First-principles data

bare Pd(111), N atom (in C6H18N3Ti; bonded to 2 C and Ti, and to Pd of the surface; one of 2 alike) of the adsorbed product of the step Ti(NMe2)4 → Ti(NMe2)3* + NMe2*, coverage 0.95 per nm² by PBEsol ΔSCF on r2SCAN+rVV10 geometries (remark: its lab check passed, but had no case like this; the product may have lower forms) → N 1s binding energy (referenced to the Fermi level, calibrated to one measured line) 398.24 eV
Mo(110) (clean), gain peak (mostly the umbrella of CH3 bonded to Al) in the infrared difference spectrum (after less before, reacting groups only, field normal to the surface, 20 cm-1 line width) of the step AlMe3 → AlMe2* + Me*, cell area 1.1 nm² by r2SCAN+rVV10 (remark: not checked against measurements; the product may have lower forms) → per-cell gain in infrared absorption intensity, given as that of one equally tall line 3.6 km/mol
zincite (ZnO), pair made of S substituting for O and Na substituting for Zn, global-minimum configuration found for each charge state by DD-r2SCAN (remark: not checked against measurements) → algebraically smallest eigenvalue of Pij, the elastic dipole tensor, in the +3 charge state with EF at the valence-band edge (positive if the crystal expands) 23.3 eV, middle eigenvalue of the elastic dipole tensor, charge state +3, EF at the valence band maximum (positive for lattice expansion) 26.3 eV, highest principal component of the elastic dipole tensor, P_max (charge state +3, Fermi level at the valence band maximum, positive for expansion of the host) 28.3 eV
polar orthorhombic (Pca21) HfO₂ with Y on 12.5% of the cation sites and compensating vacancies on 3.12% of the O sites, (001) thin film, in-plane biaxial strain -2%, one Hf₂₈Y₄O₆₂ quasirandom supercell, homogeneous ferroelectric switching with the path passing through the tetragonal polymorph by r²SCAN (remark: not checked against measurements) → barrier height for polarization switching 44.2 meV per formula unit, energy offset of the reversed-polarization state from the starting state, without dopant migration 38.6 meV per formula unit, c-axis spontaneous polarization, half the polarization change on switching 40.6 μC/cm2
a bilayer of GaSe-type Ga2SSe (S-Ga-Ga-Se from the bottom) on GaSe sliding from AbbA BccB to AbbA CaaC stacking, sites lettered from the bottom, anions in capitals, strained to a common lattice by optB86b-vdW (remark: not checked against measurements) → lattice const. 3.727 angstrom, change in electrostatic potential difference across the slab (vacuum above minus vacuum below) 29.3 mV, out-of-plane 2D switchable polarisation (magnitude of ΔPz/2) 0.130 pC/m
a single Ni adatom on monolayer 1T-HfSe2 by transition-state theory on rev-vdW-DF2 with r2SCAN+rVV10's prefactor (remark: the same calculation in r2SCAN+rVV10 missed its lab check on barriers) → hop frequency per pathway in the easiest direction at 25 °C 0.0035 s⁻¹, hop frequency per pathway in the easiest direction at 100 °C 3.6 s⁻¹, hop frequency per pathway in the easiest direction at 250 °C 9900 s⁻¹, hop frequency per pathway in the easiest direction at 400 °C 800000 s⁻¹
β-Ga₂O₃ [C2/m, #12], pair made of S substituting for O and N substituting for O, charge 0, spin 1/2, on the O site with 3 Ga at a mean 1.91 Å and the O site with 3 Ga at a mean 1.87 Å, about C1 symmetry, nucleus: S with 3 Ga at 2.19 to 2.28 Å, part of the defect, 3.21 Å from the atom with the most spin by r2SCAN on HSE06 geometries (remark: this charge is never the stable one) → Voronoi atomic spin population ρ 0.027 electrons
a 4-atom Pt cluster on bare RuAl(110), lowest heaped or upright form by GGA-PBEsol → shortest Pt-Pt bond length in the cluster 2.51 angstrom, shortest bond length to surface Al 2.41 angstrom, Bader charge transfer from the cluster to the support (positive when the cluster loses electrons) -2.13 e, μ_spin(cluster), Hirshfeld 0.0 Bohr magnetons, adhesion energy of the cluster to the support, without cluster relaxation energy (positive = attractive) 12.96 eV
hydroxylated monoclinic HfO₂(1̄11) surface (2.3 terminal OH/nm², 2.3 bridging OH/nm²), surface Hf atom (bonded to 6 O, and to Cl of the adsorbate; 1.9 Å below the adsorbate-free surface's top heavy atom; one of 2 alike) beside intact adsorbed PCl3, coverage 0.76 × 10¹⁴ cm⁻² by r2SCAN ΔSCF on r2SCAN+rVV10 geometries (remark: its lab check passed, but had no case like this; at best metastable, as a reacted form is lower; less sure for a transition metal in a compound) → Hf 4f7/2 chemical shift referenced to the substrate's own Hf 4f7/2 line 0.15 eV, initial-state term of ΔEB(Hf 4f7/2) relative to the substrate line 0.14 eV, Hf 4f7/2 XPS shift due to final-state effects, measured from the substrate's own peak 0.01 eV
BP (F-43m) at 3.12% O occupancy of the P site (1.3×10²¹ O atoms per cm³), neutral dopants in a periodic supercell, lattice constants fixed at the undoped r2SCAN values, 3m site symmetry, without SOC by r²SCAN (remark: not checked against measurements) → magnetic moment per impurity atom 1 Bohr magnetons, atom-resolved magnetic moment M(O) 0.04 Bohr magnetons, magnetization on the sites adjacent to O 0.32 Bohr magnetons
TiAlN2 [I41/amd], Cd migration by the vacancy mechanism, an ordered alloy, on N's site, paired with a vacancy of N by optB86b-vdW on r2SCAN geometries (remark: not checked against measurements; activation energies built on it missed their lab check) → migration barrier within the (001) plane 3.42 eV, upper bound on the barrier to 3D long-range migration, Em 3.62 eV
interstitial nitrogen just below the ruthenium (101̄1) surface, adsorbate density 10.6 N nm⁻² (7/cell), lowest-energy subsurface position of the weakest-bound atom for depths down to 2.15 Å, remaining adsorbates on the surface by BEEF-vdW on rescaled rev-vdW-DF2 geometries (remark: the same calculation in rev-vdW-DF2 missed its lab check on pure metals; reference state: metastable, as a structure with two adatoms bonded lies lower) → energy relative to adsorbed N 0.19 eV
OsAl [Pm3̄m, #221], neutral Al vacancy by RPBE on r2SCAN geometries (remark: not checked against measurements; the vacancy reconstructs) → formation energy relative to bulk Al 2.78 eV
gaseous Cr(C13H14)(CO)3 (C13H14 has SMILES C=CCC1C(C)=Cc2ccccc21), from the crystal with space group P21/c, 4 formula units per primitive cell by rev-vdW-DF2 → permanent electric dipole moment (μ) 6.63 D, d_avg(Cr–C) 2.090 angstrom
adsorbate-free NiAl(110), ordered monolayer of the carboxylic acid C5H10O2 (R-COOH → RCOO* + ½ H2, R = butyl), 1-molecule cell, 4.33 molecules/nm² by optB88-vdW on rev-vdW-DF2 geometries (remark: not checked against measurements; noisy by about 0.05 eV) → bare-surface work function Φ0 4.91 eV
aqueous conversion of [WO2(C6H4O2)2]²⁻ (distorted octahedral, singlet, ligand bound by 4 phenolic O) to [WO2(C6H4O2)(C6H5O2)(OH)]²⁻ (octahedral, singlet, ligand bound by 3 phenolic O, protonated at phenolic O), balanced by liquid water; ligand, in any protonation state: catecholate by PBE0-D3(BJ)/SMD//B3LYP-D4 with no outer waters (remark: not checked against measurements) → standard free energy change ΔG° at 25 °C 26.5 kJ/mol
ordered Mg₀.₂₅Zn₀.₇₅Se [P4̄3m, #215], interstitial Mo atom, ordered structure, atoms exchanged with the bulk elements by r2SCAN with HSE06 band edges (remark: a lower state may be missing; not checked against measurements) → formation energy ΔEf with the Fermi level at the center of the bandgap 3.71 eV, defect charge state q (EF at midgap) 2 e
β-Si₃N₄, pair made of C substituting for N and B substituting for Si, 3-fold Si-coordinated N site, mean distance 1.73 Å, total magnetic moment 1 μB for q = +1 and 0 μB for q = 0 by r²SCAN (remark: from an extrapolated curve; such barriers missed their lab check, and real ones can be far lower) → classical barrier to hole trapping by the defect in charge state 0, from configuration-coordinate curves 0.32 eV, Marcus-theory energy barrier to hole capture, initial charge 0 0.17 eV
initially bare α-Al2O3(1-102), after replacing 4.1 O per nm² by 2 Cl each, removal of one surface atom as AlCl3(g), 1.22 nm² cell by RPBE//r2SCAN+rVV10 (remark: not checked against measurements; a rebuilt layer, which a real surface needn't reach; an upper bound) → lowest removal energy found among the sites, with any ligands supplied by the surface 1.50 eV
oxygen interstitial close to the amorphous Al₂O₃/amorphous In₃GaZn₂O₈ interface, d = 2.3 Å from interface 1 into the a-Al₂O₃, bonded to 2 O (charge +2), bonded to 1 Al, 1 In and 1 Zn (charge -2) by TASK (remark: one site in one model; the glass itself may hold the carrier; the defect moves or rebonds away from this site; its depth differs with its charge; the same calculation in HSE06 missed its lab check) → defect level (+1/0) above EV of a-In₃GaZn₂O₈ 0.11 eV, defect level (0/-2) above EV of a-In₃GaZn₂O₈ 0.63 eV
a-GaZnO (Ga:Zn = 5:1), Zn atom (bonded to 4 O; 3.35 Å from the defect) at an O vacancy holding one H (charge -1; as H on metal; the missing O was bonded to 3 Ga; nearest metals Ga at 1.5 Å, Ga at 1.5 Å, Ga at 1.8 Å, Ga at 3.3 Å and Ga at 3.5 Å) by HSE06 on r2SCAN geometries (remark: such values missed their lab check; a learned potential made the glass; metals trap two of the electrons) → ⁶⁷Zn quadrupolar coupling constant C_Q 13.5 MHz
amorphous In-Ga-Zn oxide (In:Ga:Zn = 3:2:1), O atom (bonded to 2 In and 2 Zn; 3.71 Å from the defect) at an O vacancy holding one H (charge -1; as H on metal; the missing O was bonded to 2 In, 1 Ga and 1 Zn; nearest metals Ga at 1.9 Å, Zn at 2.1 Å, In at 2.2 Å, In at 2.4 Å and In at 3.6 Å) by r²SCAN (remark: not checked against measurements; a learned potential made the glass; it may ionize in a larger cell; metals trap two of the electrons, and in HSE06 such forms are almost never as stable as charge +1; without the cell's charged background, about 0.2 eV higher per unit of positive charge; with the core hole its sign may differ) → initial-state O 1s core-level binding energy shift relative to the O average in the defect-free film 0.03 eV, defect-induced initial-state shift in the O 1s binding energy of the same atom -0.02 eV
ZnTe (F-43m) at a substitutional Li doping level of 5.6×10²⁰ cm⁻³ (Zn-site dopant fraction x = 3.12%), neutral dopant repeated periodically, cell clamped at the dopant-free r2SCAN+rVV10 lattice, SO coupling ignored by TASK on r2SCAN geometries (remark: the same calculation in HSE06 missed its lab check) → energy upshift ΔE of the fundamental absorption edge 0.289 eV, optical (conductivity) effective mass of holes 0.535 m_e, bare plasma energy 1.20 eV
bixbyite In₂O₃, pair made of an In vacancy and Sn substituting for In, 6-fold O-coordinated In site (mean distance 2.18 Å) and 6-fold O-coordinated In site (mean distance 2.19 Å), total magnetic moment 1 μB for q = +1 and 0 μB for q = 0 by r²SCAN (remark: one charge is never the lowest (negative U); a lower electronic state was found; such energies were too low in their lab check) → Franck-Condon photoionization energy for electron release from charge 0 1.59 eV